r2SCAN on r2SCAN+rVV10 geometries gives an N atom (bonded to 3 H, and to Si of the surface; donating an H bond to F) of intact adsorbed NH3 on amorphous SiO2 with 4.1 F per nm² (coverage 0.69 per nm²) (remark: one small patch, and a learned potential made the glass; the surface is metastable, as it has a lower form) a net Bader charge of the nitrogen atom in the ground state of -1.30 e, a Bader charge of N with the core hole (hole charge included) of -1.45 e and a Bader electrons gained by the adsorbate upon core-hole creation (overestimates the charge transfer) of 0.14.

r2SCAN on r2SCAN+rVV10 geometries gives an N atom (bonded to C and Mo, and to Ru of the surface) of intact adsorbed Mo(NtBu)2(NMe2)2 on Ru(0001) (clean surface) (adsorbed at a surface density of 0.63 × 10¹⁴ per cm²) (remark: partly dissociated, with a bond stretched by over 18%) a net Bader charge of the nitrogen atom in the ground state of -1.09 e, a Bader charge of N with the core hole (hole charge included) of -1.11 e and a Bader electrons gained by the adsorbate upon core-hole creation (overestimates the charge transfer) of 0.89.